Calculated properties

LaYInGa, (110) film, about 8 Å thick, with Tl for the outermost In by DFT (PBEsol) → work function 3.48 eV
Pd2AgSn4 intermetallic (R-3m), (10-11) surface, 7.5 Å thick film by r2SCAN meta-GGA → work function 4.35 eV
SrPdAuSn2 intermetallic (P4/nmm), (100) surface, 4.7 Å thick film by r2SCAN meta-GGA → work function 3.61 eV
ScGaAl intermetallic (Pnma), (001) surface, 7.9 Å thick film by HSE06 hybrid DFT → work function 3.33 eV
MnAl2 intermetallic (Fddd), (010) surface, 3.9 Å thick film by HSE06 hybrid DFT (remark: doubtful) → work function 4.68 eV
gadolinium nickel arsenide GdNi4As2 (P4_2/mnm), (100) surface, 3.6 Å thick film by HSE06 hybrid DFT (remark: doubtful) → work function 4.42 eV
Ba4Sr2Ca3 (C2/m), (010) surface, 7.0 Å film by r2SCAN meta-GGA → work function 2.48 eV
Nb3W intermetallic (R-3m), (0001) surface, 3.7 Å thick film by r²SCAN+SOC → work function 3.72 eV